Formula	Space group	Case	Theory	Result
CaFeO₃	No. 221	on the lattice of BaFeO3	v2-sregTM	total magnetic moment per atom 0.73 μB per atom
YZn₂Zr	No. 225	-	SevenNet-l3i5 (machine-learned potential)	longitudinal sound velocity v_l (polycrystalline) 4.362 km s⁻¹; polycrystalline transverse sound velocity 2.167 km s⁻¹; Debye temperature from elastic constants 263.9 K